Computed values

* Eu3Pd12Ag8P6 in #225: PBE+U formation energy -0.35 eV/atom